DFT results

tetragonal O<sub>6</sub>RuSr<sub>2</sub>Zn (space group I4/m), neutral O vacancy defect (Vac<sub>O</sub>) (6-fold site), 40-atom cell, from the pure elements | HSE06 (remark: doubtful: it includes the strain energy of another functional's geometry) | formation enthalpy: 0.20 eV
rhombohedral Al<sub>2</sub>As<sub>5</sub>BIn<sub>2</sub> (space group R3m), neutral In vacancy defect (Vac<sub>In</sub>) (site 1 of 2), 40-atom cell, from the pure elements | TM (remark: doubtful: it includes the strain energy of another functional's geometry) | formation enthalpy: 1.85 eV
cubic CoMgRuSi (space group F-43m), neutral Co on the Ru site (Co<sub>Ru</sub>), 32-atom cell, from the pure elements | r2SCAN | formation enthalpy: 0.31 eV
tetragonal CuSe<sub>4</sub>Ta<sub>4</sub>Te<sub>4</sub> (space group I-4m2), neutral interstitial B (B<sub>i</sub>), 26-atom cell, from the pure elements | BEEF-vdW (remark: doubtful: it includes the strain energy of another functional's geometry) | formation enthalpy: 1.58 eV
monoclinic CaH<sub>6</sub>N<sub>3</sub>Rb (space group C2/c), neutral H vacancy defect (Vac<sub>H</sub>) (site 2 of 3), 44-atom cell, from the pure elements | r2SCAN (remark: doubtful: it includes the strain energy of another functional's geometry) | formation enthalpy: 2.21 eV
tetragonal CrF<sub>5</sub>Rb<sub>2</sub> (space group P4/mmm), neutral Cr vacancy defect (Vac<sub>Cr</sub>), 32-atom cell, from the pure elements | PBEsol | formation enthalpy: 7.68 eV
Sr2MgPoO6 (space group C2/m), neutral Po-on-Sr antisite, 30-atom cell, from the pure elements | OFR2 (remark: doubtful: it includes the strain energy of another functional's geometry) | formation enthalpy: 4.92 eV
hexagonal NbNi<sub>7</sub> (space group P-6m2), neutral Ni vacancy defect (Vac<sub>Ni</sub>) (site 1 of 3), 24-atom cell, Nb-rich | HSE06 (remark: doubtful: it includes the strain energy of another functional's geometry) | formation enthalpy: 1.45 eV
trigonal GeSi<sub>8</sub>Sn<sub>3</sub> (space group P3m1), neutral Sn vacancy defect (Vac<sub>Sn</sub>) (next to 3 Ge and 1 Sn), 48-atom cell, from the pure elements | r2SCAN (remark: doubtful) | formation enthalpy: 1.98 eV
trigonal CsGeIO<sub>6</sub> (space group P312), neutral interstitial Li (Li<sub>i</sub>), 27-atom cell, from the pure elements | SCAN+rVV10 (remark: doubtful: it includes the strain energy of another functional's geometry) | formation enthalpy: -2.39 eV
monoclinic BaO<sub>3</sub>Ti (space group C2/m), neutral O vacancy defect (Vac<sub>O</sub>) (site 2 of 3), 30-atom cell, from the pure elements | HSE06 | formation enthalpy: 5.72 eV
LiInP2O7 (space group P21), neutral O vacancy (site 2 of 7), 44-atom cell, from the pure elements | r2SCAN | formation enthalpy: 4.55 eV
orthorhombic InSb<sub>2</sub>Zr (space group Amm2), neutral In on the Zr site (In<sub>Zr</sub>), 24-atom cell, from the pure elements | r²SCAN+D3(BJ)-ATM+SOC (remark: doubtful: it includes the strain energy of another functional's geometry) | formation enthalpy: 2.54 eV
trigonal Al<sub>3</sub>Ga<sub>2</sub>InP<sub>6</sub> (space group P3m1), neutral Ga vacancy defect (Vac<sub>Ga</sub>) (site 2 of 2), 48-atom cell, from the pure elements | r2SCAN | formation enthalpy: 4.60 eV
tetragonal P<sub>2</sub>Pd<sub>4</sub>Y (space group P4<sub>2</sub>/mnm), neutral Pd on the P site (Pd<sub>P</sub>), 28-atom cell, from the pure elements | MS1 (remark: doubtful: it includes the strain energy of another functional's geometry) | formation enthalpy: 1.44 eV
monoclinic CdSeTe<sub>7</sub>Zn<sub>7</sub> (space group Pm), neutral Zn interstitial (Zn<sub>i</sub>), 32-atom cell, from the pure elements | PBEsol | formation enthalpy: 1.84 eV
rhombohedral AsGa<sub>4</sub>InP<sub>4</sub> (space group R3m), neutral P on the Ga site (P<sub>Ga</sub>) (site 4 of 4), 30-atom cell, from the pure elements | r2SCAN | formation enthalpy: 3.06 eV
orthorhombic In<sub>6</sub>NPSb<sub>4</sub> (space group Pmm2), neutral In vacancy defect (Vac<sub>In</sub>) (next to 2 N), 24-atom cell, from the pure elements | r²SCAN+SOC (remark: doubtful: it includes the strain energy of another functional's geometry) | formation enthalpy: 2.34 eV
SbSI (space group C2/m), neutral Sb interstitial, 36-atom cell, from the pure elements | rVV10 (remark: doubtful) | formation enthalpy: 1.91 eV
trigonal Cd<sub>2</sub>HgMgTe<sub>4</sub> (space group P3m1), neutral Mg vacancy defect (Vac<sub>Mg</sub>), 32-atom cell, from the pure elements | r²SCAN+D3(BJ) (remark: doubtful: it includes the strain energy of another functional's geometry) | formation enthalpy: 4.02 eV
cubic C<sub>6</sub>CoCs<sub>2</sub>LiN<sub>6</sub> (space group Fm-3m), neutral C vacancy defect (Vac<sub>C</sub>), 32-atom cell, from the pure elements | TM (remark: doubtful: it includes the strain energy of another functional's geometry) | formation enthalpy: 2.69 eV
tetragonal GeO<sub>8</sub>Ti<sub>3</sub> (space group P-4m2), neutral O vacancy defect (Vac<sub>O</sub>) (site 2 of 4), 48-atom cell, from the pure elements | r2SCAN | formation enthalpy: 5.48 eV
rhombohedral ordered Hf<sub>0.5</sub>Zr<sub>0.5</sub>Ge (space group R-3m), neutral Hf on the Zr site (Hf<sub>Zr</sub>), 28-atom cell, from the pure elements | r²SCAN+SOC (remark: doubtful: it includes the strain energy of another functional's geometry) | formation enthalpy: 0.35 eV
tetragonal AlCu<sub>2</sub>Sc<sub>3</sub> (space group P4/mmm), neutral Al on the Sc site (Al<sub>Sc</sub>) (8-fold site), 24-atom cell, from the pure elements | r²SCAN-L (remark: doubtful: it includes the strain energy of another functional's geometry) | formation enthalpy: 0.15 eV
YRh2Sn (space group P4/mmm), neutral Y-on-Sn antisite, 32-atom cell, from the pure elements | r2SCAN | formation enthalpy: -0.43 eV
rhombohedral Ag<sub>3</sub>IrSc<sub>4</sub> (space group R-3m), neutral Sc vacancy defect (Vac<sub>Sc</sub>) (next to 5 Ag, 3 Ir and 6 Sc), 32-atom cell, from the pure elements | PET-OMat-S (machine-learned potential) | formation enthalpy: 2.06 eV
tetragonal CaCu<sub>6</sub>Si<sub>2</sub> (space group P4/mmm), neutral Si on the Cu site (Si<sub>Cu</sub>) (6-fold site), 36-atom cell, from the pure elements | SevenNet-0 (machine-learned potential) | formation enthalpy: -0.01 eV
TaW (space group P-1), neutral W vacancy (site 4 of 4), 32-atom cell, W-rich | PET-MAD-S 1.6 (machine-learned potential) | formation enthalpy: 3.84 eV
hexagonal Ca<sub>2</sub>La<sub>3</sub>Sn<sub>3</sub> (space group P6<sub>3</sub>/mcm), neutral La vacancy defect (Vac<sub>La</sub>), 32-atom cell, from the pure elements | optPBE-vdW (remark: doubtful: it includes the strain energy of another functional's geometry) | formation enthalpy: 2.44 eV
tetragonal Al<sub>5</sub>Co (space group I4/mcm), neutral Co vacancy defect (Vac<sub>Co</sub>), 24-atom cell, Al-rich | PET-OMat-S (machine-learned potential) | formation enthalpy: 1.17 eV
hexagonal CaCu<sub>2</sub>Zn<sub>9</sub> (space group P6/mmm), neutral Zn vacancy defect (Vac<sub>Zn</sub>) (8-fold site), 36-atom cell, from the pure elements | r2SCAN (remark: doubtful) | formation enthalpy: 0.99 eV
tetragonal AlNbRh<sub>2</sub> (space group P4/mmm), neutral Rh on the Al site (Rh<sub>Al</sub>), 32-atom cell, from the pure elements | PBEsol | formation enthalpy: 3.35 eV